First-principles data

DD-r²SCAN gives F on O's site next to S on O's site in monoclinic HfO2 (space group P21/c) (in its lowest form at each charge) (remark: not checked against measurements) a V_rel (q = +1, EF = VBM) of 2.3 Å³, a defect relaxation volume in charge state +1 at EF = E_CBM of 3.5 Å³, a change in formation energy per unit tensile biaxial strain in the (001) plane for charge state +1 with the Fermi level at the valence band maximum of -270 meV/% and a formation energy change per unit tensile strain under [100] uniaxial stress, q = +1, EF at the valence band maximum of 17 meV/%.

r2SCAN meta-GGA predicts that a hydrogen–germanium defect pair (Hᵢ–Ge_Si) in alpha-quartz silicon(IV) oxide (charge-state-specific ground-state geometry) (remark: not checked against measurements) has a V_rel (q = -1, EF = VBM) of 36.3 Å³, a defect relaxation volume in charge state -1 at EF = E_CBM of 21.4 Å³, a change in formation energy per unit tensile biaxial strain in the (001) plane for charge state -1 with the Fermi level at the valence band maximum of -181 meV/%, a dE_f/dε for uniaxial stress ∥ [100] (ε > 0 in tension, q = -1, EF = E_VBM, min. over orientations) of -99 meV/% and a formation energy change per unit tensile strain under [100] uniaxial stress, highest value over orientations, q = -1, EF at the valence band maximum of -35 meV/%.

DD-r²SCAN predicts that an yttrium–fluorine defect pair (Y_Al–F_O) in α-aluminum(III) oxide (space group R3̄c) (charge-state-specific ground-state geometry) (remark: not checked against measurements) has a V_rel (q = +1, EF = VBM) of 13.9 Å³, a defect relaxation volume in charge state +1 at EF = E_CBM of 21.9 Å³, a change in formation energy per unit tensile biaxial strain in the (001) plane for charge state +1 with the Fermi level at the valence band maximum of -405 meV/%, a dE_f/dε for uniaxial stress ∥ [100] (ε > 0 in tension, q = +1, EF = E_VBM, min. over orientations) of -159 meV/% and a formation energy change per unit tensile strain under [100] uniaxial stress, highest value over orientations, q = +1, EF at the valence band maximum of -126 meV/%.

HSE06 hybrid DFT predicts that Sc on Hf's site next to a vacancy of O in HfZrO4 (space group Pc) (an ordered alloy, in its lowest form at each charge) (remark: not checked against measurements) has a relaxation volume in charge state 0 of -0.6 Å³.

r2SCAN meta-GGA gives Br trapped at a vacancy of Ta in TaN (space group P-6m2) (Br next to 6 N and 7 Ta) (remark: rough, from a coarse k-mesh) a V_rel of 5.8 Å³.

HSE06 hybrid DFT predicts that a zirconium–zirconium defect pair (Zr_Y–Zr_Y) in bixbyite yttrium sesquioxide (charge-state-specific ground-state geometry) (remark: the pair may not be bound; not checked against measurements) has a V_rel (q = +2, EF = VBM) of -13.9 Å³, a defect relaxation volume in charge state +2 at EF = E_CBM of -4.6 Å³, a lower bound over defect orientations of the formation energy change per unit tensile biaxial strain in the (001) plane, charge +2, Fermi level at VBM of 127 meV/%, a biaxial strain coefficient of the defect formation energy ((001) plane, tensile positive), highest value over all orientations, charge state +2, Fermi energy at the valence-band edge of 136 meV/%, a dE_f/dε for uniaxial stress ∥ [110] (ε > 0 in tension, q = +2, EF = E_VBM, min. over orientations) of 36 meV/% and a formation energy change per unit tensile strain under [110] uniaxial stress, highest value over orientations, q = +2, EF at the valence band maximum of 66 meV/%.

r2SCAN meta-GGA predicts that an iridium-on-gallium substitution (Ir_Ga) in zinc-blende gallium monoarsenide (space group F4̄3m) (charge-state-specific ground-state geometry) (remark: the spin is unsure) has a V_rel (q = -1, EF = VBM) of -0.6 Å³, a defect relaxation volume in charge state -1 at EF = E_CBM of -18.3 Å³, a change in formation energy per unit tensile biaxial strain in the (001) plane for charge state -1 with the Fermi level at the valence band maximum of 3 meV/% and a formation energy change per unit tensile strain under [110] uniaxial stress, q = -1, EF at the valence band maximum of 2 meV/%.

r2SCAN meta-GGA gives an antimony-on-aluminum substitution (Sb_Al) in rhombohedral lanthanum aluminium oxide (charge-state-specific ground-state geometry) (remark: rough, as the host's stress is far from linear; not checked against measurements) a relaxation volume in charge state 0 of 23.5 Å³, a rate of change of formation energy with (001) in-plane biaxial tensile strain at charge 0 of -658 meV/% and a dE_f/dε (uniaxial stress ∥ [100], tensile ε > 0, q = 0) of -148 meV/%.

HSE06 hybrid DFT gives a sulfur–carbon defect pair (S_O–C_O) in β-gallium sesquioxide (charge-state-specific ground-state geometry) (remark: not checked against measurements) a relaxation volume in charge state 0 of 15.7 Å³, a rate of change of formation energy with (001) in-plane biaxial tensile strain at charge 0 of -384 meV/% and a dE_f/dε (uniaxial stress ∥ [100], tensile ε > 0, q = 0) of -101 meV/%.

HSE06 hybrid DFT gives a vacancy–tin defect pair (Va_Ga–Sn_Ga) in wurtzite gallium mononitride (space group P6₃mc) (charge-state-specific ground-state geometry) (remark: not checked against measurements) a V_rel (q = -1, EF = VBM) of 8.3 Å³, a defect relaxation volume in charge state -1 at EF = E_CBM of 2.2 Å³, a change in formation energy per unit tensile biaxial strain in the (001) plane for charge state -1 with the Fermi level at the valence band maximum of -167 meV/%, a dE_f/dε for uniaxial stress ∥ [100] (ε > 0 in tension, q = -1, EF = E_VBM, min. over orientations) of -74 meV/% and a formation energy change per unit tensile strain under [100] uniaxial stress, highest value over orientations, q = -1, EF at the valence band maximum of -45 meV/%.

DD-r²SCAN gives a phosphorus–fluorine defect pair (P_Si–F_O) in hafnon (hafnium(IV) silicate) (charge-state-specific ground-state geometry) (remark: not checked against measurements) a V_rel (q = -4, EF = VBM) of 16.5 Å³, a defect relaxation volume in charge state -4 at EF = E_CBM of 1.0 Å³, a change in formation energy per unit tensile biaxial strain in the (001) plane for charge state -4 with the Fermi level at the valence band maximum of -225 meV/%, a dE_f/dε for uniaxial stress ∥ [100] (ε > 0 in tension, q = -4, EF = E_VBM, min. over orientations) of -144 meV/% and a formation energy change per unit tensile strain under [100] uniaxial stress, highest value over orientations, q = -4, EF at the valence band maximum of -69 meV/%.

HSE06 hybrid DFT gives a lead-on-zinc substitution (Pb_Zn) in zinc-blende ZnSe (space group F4̄3m) (charge-state-specific ground-state geometry) (remark: not checked against measurements) a V_rel (q = +1, EF = VBM) of 24.5 Å³, a defect relaxation volume in charge state +1 at EF = E_CBM of 36.1 Å³, a change in formation energy per unit tensile biaxial strain in the (001) plane for charge state +1 with the Fermi level at the valence band maximum of -81 meV/% and a formation energy change per unit tensile strain under [110] uniaxial stress, q = +1, EF at the valence band maximum of -40 meV/%.

r2SCAN meta-GGA predicts that a vacancy–boron defect pair (Va_N–B_Si) in sinoite (disilicon dinitride oxide) (charge-state-specific ground-state geometry) (remark: the pair may not be bound; not checked against measurements) has a V_rel (q = -2, EF = VBM) of 5.0 Å³, a defect relaxation volume in charge state -2 at EF = E_CBM of -16.3 Å³, a change in formation energy per unit tensile biaxial strain in the (001) plane for charge state -2 with the Fermi level at the valence band maximum of -35 meV/% and a formation energy change per unit tensile strain under [100] uniaxial stress, q = -2, EF at the valence band maximum of -60 meV/%.

r2SCAN meta-GGA predicts that interstitial nitrogen (Nᵢ) in alpha-beryllium monoxide (most stable configuration on the diffusion path) (remark: not checked against measurements) has a V_rel (q = -3, EF = VBM) of 24.0 Å³ and a defect relaxation volume in charge state -3 at EF = E_CBM of 0.3 Å³.

DD-r²SCAN predicts that a vacancy of Sb next to interstitial H in zinc-blende GaSb (space group F-43m) (in its lowest form at each charge) (remark: not checked against measurements) has a V_rel (q = +2, EF = VBM) of 17.1 Å³, a defect relaxation volume in charge state +2 at EF = E_CBM of 63.5 Å³, a change in formation energy per unit tensile biaxial strain in the (001) plane for charge state +2 with the Fermi level at the valence band maximum of -68 meV/%, a dE_f/dε for uniaxial stress ∥ [110] (ε > 0 in tension, q = +2, EF = E_VBM, min. over orientations) of -36 meV/% and a formation energy change per unit tensile strain under [110] uniaxial stress, highest value over orientations, q = +2, EF at the valence band maximum of -30 meV/%.

r2SCAN meta-GGA gives a phosphorus–nitrogen defect pair (P_Si–N_O) in zircon (ZrSiO₄) (charge-state-specific ground-state geometry) (remark: not checked against measurements) a V_rel (q = +1, EF = VBM) of 0.5 Å³ and a defect relaxation volume in charge state +1 at EF = E_CBM of 4.9 Å³.

r2SCAN meta-GGA gives an oxygen–scandium defect pair (Oᵢ–Sc_Si) in 4H-carborundum (charge-state-specific ground-state geometry) (remark: not checked against measurements) a relaxation volume in charge state 0 of 18.8 Å³, a rate of change of formation energy with (001) in-plane biaxial tensile strain at charge 0 of -685 meV/%, a minimum ∂E_form/∂ε over orientations, uniaxial tension along [100] with lateral relaxation, charge state 0 of -329 meV/% and a dE_f/dε for uniaxial stress ∥ [100] (ε > 0 in tension, q = 0, max. over orientations) of -164 meV/%.

HSE06 hybrid DFT gives a zinc–fluorine defect pair (Zn_Sn–F_O) in rutile tin(IV) oxide (charge-state-specific ground-state geometry) (remark: not checked against measurements) a relaxation volume in charge state 0 of 2.6 Å³.

r2SCAN meta-GGA predicts that Nᵢ diffusion in titanium (space group P6₃/mmc) (N in 5-fold Ti coordination at the rate-determining saddle point for three-dimensional diffusion) (remark: rough, from a coarse k-mesh) has a V_rel of 7.6 Å³.

DD-r²SCAN gives an yttrium–magnesium defect pair (Y_Al–Mg_Al) in wurtzite aluminium nitride (charge-state-specific ground-state geometry) (remark: not checked against measurements) a V_rel (q = -1, EF = VBM) of 17.3 Å³, a defect relaxation volume in charge state -1 at EF = E_CBM of 10.3 Å³, a change in formation energy per unit tensile biaxial strain in the (001) plane for charge state -1 with the Fermi level at the valence band maximum of -566 meV/%, a dE_f/dε for uniaxial stress ∥ [100] (ε > 0 in tension, q = -1, EF = E_VBM, min. over orientations) of -210 meV/% and a formation energy change per unit tensile strain under [100] uniaxial stress, highest value over orientations, q = -1, EF at the valence band maximum of -197 meV/%.

DD-r²SCAN predicts that a sulfur–indium defect pair (S_Si–In_Si) in diamond cubic elemental silicon (space group Fd3̄m) (charge-state-specific ground-state geometry) has a V_rel (q = +1, EF = VBM) of 10.5 Å³, a defect relaxation volume in charge state +1 at EF = E_CBM of 7.8 Å³, a change in formation energy per unit tensile biaxial strain in the (001) plane for charge state +1 with the Fermi level at the valence band maximum of -82 meV/%, a dE_f/dε for uniaxial stress ∥ [110] (ε > 0 in tension, q = +1, EF = E_VBM, min. over orientations) of -41 meV/% and a formation energy change per unit tensile strain under [110] uniaxial stress, highest value over orientations, q = +1, EF at the valence band maximum of -36 meV/%.

DD-r²SCAN gives a magnesium–carbon defect pair (Mg_B–C_B) in boron nitride (space group F4̄3m) (charge-state-specific ground-state geometry) (remark: not checked against measurements) a V_rel (q = -2, EF = VBM) of 13.9 Å³, a defect relaxation volume in charge state -2 at EF = E_CBM of 12.7 Å³, a lower bound over defect orientations of the formation energy change per unit tensile biaxial strain in the (001) plane, charge -2, Fermi level at VBM of -609 meV/%, a biaxial strain coefficient of the defect formation energy ((001) plane, tensile positive), highest value over all orientations, charge state -2, Fermi energy at the valence-band edge of -517 meV/%, a dE_f/dε for uniaxial stress ∥ [110] (ε > 0 in tension, q = -2, EF = E_VBM, min. over orientations) of -377 meV/% and a formation energy change per unit tensile strain under [110] uniaxial stress, highest value over orientations, q = -2, EF at the valence band maximum of -160 meV/%.

r2SCAN meta-GGA gives a nitrogen–fluorine defect pair (N_O–F_O) in cubic scandium sesquioxide (space group Ia3̄) (charge-state-specific ground-state geometry) (remark: not checked against measurements) a relaxation volume in charge state 0 of 3.4 Å³, a minimum dE_f/dε over defect orientations for biaxial tensile strain in the (001) plane, charge state 0 of -44 meV/%, an upper bound over defect orientations of the formation energy change per unit tensile biaxial strain in the (001) plane, defect charge 0 of -39 meV/%, a minimum ∂E_form/∂ε over orientations, uniaxial tension along [110] with lateral relaxation, charge state 0 of -31 meV/% and a dE_f/dε for uniaxial stress ∥ [110] (ε > 0 in tension, q = 0, max. over orientations) of -3 meV/%.

r2SCAN meta-GGA gives a scandium–magnesium defect pair (Sc_Zr–Mg_Zr) in monoclinic zirconium(IV) oxide (charge-state-specific ground-state geometry) (remark: not checked against measurements) a V_rel (q = -1, EF = VBM) of 0.2 Å³, a defect relaxation volume in charge state -1 at EF = E_CBM of 0.1 Å³, a change in formation energy per unit tensile biaxial strain in the (001) plane for charge state -1 with the Fermi level at the valence band maximum of 13 meV/% and a formation energy change per unit tensile strain under [100] uniaxial stress, q = -1, EF at the valence band maximum of -68 meV/%.